Simulation summary

compound; symmetry; theory; remark; excess enthalpy over a mechanical mixture of C2221 In2Ga2AlSb5 and C2221 In2B2AlSb5 [meV/atom]
In2GaBAlSb5; C2, #5; DFT-LDA; doubtful: it includes the strain energy of another functional's geometry; -9.365